ωB97X-D3(BJ) gives the prereaction complex for gas-phase formation of Rh(NH₂)₂Cl(CO) from RhCl(CO) and N₂H₄ by oxidative addition (OA) (on the triplet surface) an entropy at 298 K and 1 bar relative to the separated reactants of -135.4 J/(mol K), a total Hirshfeld charge on the first reactant's atoms of -0.16 e and a net spin population on the first reactant's atoms of 1.89.
rev-vdW-DF2//r2SCAN+rVV10 predicts that the reaction Zn-O-H* + HfCl4 → Zn-O-HfCl3* + HCl (next cycle's ligand exchange; following O-H* + ZnMe2 → O-ZnMe* + CH4 and then O-ZnMe* + H2O → O-Zn(OH)* + CH4; the grafted Zn is bonded to one O and one OH of the surface) on α-cristobalite SiO₂(101) surface with a single-silanol density of 4.9 nm⁻² (1.63 nm² surface cell) (remark: not checked against measurements) has an adsorption energy before reaction (negative if bound) of -1.68 eV, a reaction energy (from the separated reactants to the separated products) of -0.22 eV, a reaction energy (from the separated reactants to the adsorbed products, before desorption) of -0.52 eV and a desorption energy of the gaseous product of 0.30 eV.
r²SCAN gives an H atom (of a hydroxyl; nearest O at 0.972 and 2.10 Å; its O has Ga at 1.95 Å (which has 5 O), In at 2.29 Å (5 O)) at interstitial H (charge -1; as a hydroxyl; nearest metals Ga at 2.4 Å, In at 2.5 Å, In at 2.8 Å, Ga at 2.9 Å and Ga at 3.0 Å) in amorphous In-Ga mixed oxide with a molar In-to-Ga ratio of 1:2 (remark: such values missed their lab check, which had only other elements; a learned potential made the glass; it may ionize in a larger cell; metals trap two of the electrons, and in HSE06 such forms are almost never as stable as charge +1) a quadrupole coupling C_Q of ²H of 0.277 MHz and a field-gradient asymmetry η of 0.04.
r2SCAN+rVV10 predicts that the band of the rock of SiH2 bonded to C and Ge (mixed with the rock of CH3 bonded to Si; one mode per cell) at the reacting site after the step SiH3CH3(g) → SiH2CH3* + H* (at neighbouring atoms of two dimers in one row (bare Si and bare Ge)) on bare Si(001) slab with the (2×1) reconstruction (cell area 2.4 nm²) (remark: the product may have lower forms) has a harmonic wavenumber of 449 cm-1 and a harmonic wavenumber with D in place of H of 338 cm-1.
r2SCAN+rVV10//rev-vdW-DF2 gives atomic P adlayer on Co/Si-terminated CoSi₂(110) (surface cell area 1.21 nm²) (remark: not checked against measurements) a mean formation energy per adsorbate (0.8 per nm², against PH3(g) and H2(g)) of -1.25 eV, a mean formation energy per adsorbate (2.5 per nm², against PH3(g) and H2(g)) of -1.15 eV, a mean formation energy per adsorbate (4.9 per nm², against PH3(g) and H2(g)) of -0.97 eV, a mean formation energy per adsorbate (9.9 per nm², against PH3(g) and H2(g)) of -0.88 eV, a mean formation energy per adsorbate (12.4 per nm², against PH3(g) and H2(g)) of -0.76 eV and a mean formation energy per adsorbate (14.8 per nm², against PH3(g) and H2(g)) of -0.58 eV.
r2SCAN ΔSCF on r2SCAN+rVV10 geometries predicts that a surface Ru atom (bonded to H, 6 Al and 4 Ru, and to C of the adsorbate; 0.1 Å above the adsorbate-free surface's top heavy atom) beside reacted SiHMe3 (split into C2H6Si (on Ru), H (on Ru) and CH3 (on Ru)) on clean RuAl(110) surface (1.00 nm⁻² coverage) (remark: its lab check passed, but had no case like this; other products may be lower) has a core-level Ru 3d5/2 binding-energy shift (relative to the substrate's own line) of 0.14 eV, an initial-state part of the Ru 3d5/2 shift (relative to the substrate's own line) of 0.22 eV and a final-state (screening) part of the Ru 3d5/2 shift (relative to the substrate's own line) of -0.08 eV.
r2SCAN + harmonic transition-state theory gives a regular Si-O bond near the interface of SiO2 on the polar faces of 4H-SiC (0.1 Å into the amorphous SiO2 from interface 1, the Si face, (0001), of 4H-SiC against SiO2, total charge 0, reaction: Si-O + H2O → Si-OH + H-O) (remark: one path at one site in one model; the bonds that change differ from those named; more than one step, with one saddle converged; only H's modes are counted, with one too many at the saddle; no tunnelling; not checked against measurements) a kinetic isotope effect on the forward rate, hydrogen over deuterium (at 125 °C) of 0.8, a kinetic isotope effect on the forward rate, hydrogen over deuterium (at 400 °C) of 0.9, a kinetic isotope effect on the reverse rate, hydrogen over deuterium (at 125 °C) of 0.9 and a kinetic isotope effect on the reverse rate, hydrogen over deuterium (at 400 °C) of 1.0.
r²SCAN predicts that Li on Zn's site next to N on O's site in wurtzite ZnO in P63mc (charge -1, C3v symmetry, atom: the defect's N, with 3 Zn and 1 Li as neighbours) has a single-atom (Einstein) wavenumber (stiffest axis, with all other atoms held) of 588 cm-1, a single-atom (Einstein) wavenumber (middle axis, with all other atoms held) of 586 cm-1 and a single-atom (Einstein) wavenumber (softest axis, with all other atoms held) of 342 cm-1.
PBE0-D3(BJ)//ωB97X-D3(BJ) gives gaseous As(SiH3)2 (name: bis(silyl)arsenic) (remark: not checked against measurements) a vertical ionization energy of 8.82 eV, an adiabatic ionization energy (the cation is rearranged) of 7.93 eV, a vertical electron affinity of 1.89 eV, an adiabatic electron affinity of 2.14 eV and an anion vertical detachment energy of 2.31 eV.
HSE06 predicts that a nitrogen atom occupying an oxygen lattice site (NO) in periclase (MgO) (charge +1, spin 1, about D3d symmetry, nucleus: Mg with 5 O at 2.01 to 2.10 Å and 1 N at 2.22 Å, 2.22 Å from the atom with the most spin, mean of 6 alike) has a quadrupole coupling eQVzz/h of ²⁵Mg of 2.16 MHz, a field-gradient asymmetry η of 0.07, a net spin on the atom (in its Voronoi cell) of 0.010 electrons, a net s spin on the atom (in its PAW sphere) of -0.001 electrons, a net p spin on the atom (in its PAW sphere) of 0.001 electrons and a net d spin on the atom (in its PAW sphere) of 0.002 electrons.
harmonic transition-state theory on rev-vdW-DF2 gives the reaction BH3* → BH2* + H* on Mo(110) precovered with 5.3 Cl per nm² (1.12 nm² cell) (remark: this method missed its lab check on clean surfaces' barriers; the layer rearranges into a higher form than its reference, and a lower one may exist) a log10 of the backward rate constant in s⁻¹ (300 °C, per site at unit coverages) of 8.4.
r2SCAN ΔSCF on HSE06 geometries predicts that a Ge atom (bonded to 3 Si at 2.37 to 2.40 Å and 1 Ge at 2.44 Å; 2.6 Å into the Si0.75Ge0.25 from the interface) in a stack of nitrided SiO2 on Si0.75Ge0.25(110) strained to Si (remark: atoms' shifts narrowly missed their lab check; one small model of the interface) has a core-level Ge 2p binding-energy shift (relative to the mean line inside the Si0.75Ge0.25) of 0.05 eV.